- MnTe2S6 (space group C2/m): r2SCAN+rVV10 conduction-band effective mass 2.30 mₑ
- BaZr(IO3)6 (space group P-1): r2SCAN conduction-band effective mass 2.10 mₑ
- AcBeZrN3 (space group P2_1/m): r2SCAN conduction-band effective mass 0.53 mₑ
- Ba4Nb2O9 (space group P63/m): r2SCAN conduction-band effective mass 1.20 mₑ